## reaction Cu(dmap)2* → Cu(dmap)* + dmap* on Al-terminated θ-CuAl2(001) precovered with 1.6 dmap per nm², 1.83 nm² cell, dmap: 1-dimethylamino-2-propoxide
r2SCAN+rVV10//rev-vdW-DF2 results
remark: the same calculation in rev-vdW-DF2 missed its lab check on clean surfaces' barriers; the layer rearranges into a higher form than its reference, and a lower one may exist; the surface itself rearranges; the barrier may be far too high, as the top wasn't joined to the reactant; no saddle, as the path falls straight to the products
energy barrier of the proposed pathway from the adsorbed reactant: 0.82 eV

## methylated a-SiO2 representing SiOCH, with surface densities of 2.8 nm⁻² for Si-CH3 and 1.4 nm⁻² for OH, reaction [C2H3O2]* + MoCl5 → Cl* + [C2H3O2]MoCl4 at a full inhibitor layer of acetic acid (bound by AcOH + OH* → C2H3O2* + H2O; 0.7 per nm²), 1.45 nm² cell
HSE06-D3(BJ)//r2SCAN+rVV10 results
remark: not checked against measurements; one patch of a glass that a learned potential made; the slab may have a lower form
reaction energy before product desorption, relative to the separated reactants: -0.28 eV
E(separated products) − E(separated reactants): -0.02 eV